compound, space group, case, theory, result
"Al2O3: α-Al2O3 with 1 O and 1 H added, in charge state −1, structure 6d7784", -, -, PBEsol, energy relative to the initial configuration -0.34 eV
Pd4P, "P-42_1c, no. 114", (102) slab, r2SCAN, electron work function 5.00 eV